First-principles data

[TASK on r2SCAN geometries] rhombohedral InGaZnO4 (R3m) with Ti substituting for 11.1% of the Ga (1.4×10²¹ dopants per cm³), Ga/Zn layer-ordered crystal, periodic neutral dopants, pristine r2SCAN cell, no SOC (remark: not checked against measurements; dopant states pin the Fermi level, so the carrier count is an estimate): mean energy of the second-lowest Ti d level in the conduction band (above the valence band edge) = 4.25 eV, bottom of the second-lowest Ti d level in the conduction band (above the valence band edge) = 3.93 eV, top of the second-lowest Ti d level in the conduction band (above the valence band edge) = 4.76 eV, filling of the second-lowest Ti d level in the conduction band = 1 %, share on Ti of the second-lowest Ti d level in the conduction band = 75 %
[TASK on r2SCAN geometries] Ti-doped SnO2 (P42/mnm, 3.12% of Sn sites substituted, 8.6×10²⁰ cm⁻³), periodic dopants in charge state q = 0, undoped lattice parameters from r2SCAN, w/o SOC (remark: not checked against measurements): mean energy of the second-lowest Ti d level in the conduction band (above the valence band edge) = 3.84 eV, bottom of the second-lowest Ti d level in the conduction band (above the valence band edge) = 3.80 eV, top of the second-lowest Ti d level in the conduction band (above the valence band edge) = 3.87 eV, filling of the second-lowest Ti d level in the conduction band = 0.0 %, share on Ti of the second-lowest Ti d level in the conduction band = 87 %
[TASK on r2SCAN geometries] SnO2:Ti (P42/mnm, 4.17% of the Sn sublattice, [Ti] = 1.1×10²¹ cm⁻³), periodic dopants in charge state q = 0, undoped lattice parameters from r2SCAN, w/o SOC (remark: not checked against measurements): mean energy of the second-lowest Ti d level in the conduction band (above the valence band edge) = 3.86 eV, bottom of the second-lowest Ti d level in the conduction band (above the valence band edge) = 3.79 eV, top of the second-lowest Ti d level in the conduction band (above the valence band edge) = 3.90 eV, filling of the second-lowest Ti d level in the conduction band = 0.0 %, share on Ti of the second-lowest Ti d level in the conduction band = 85 %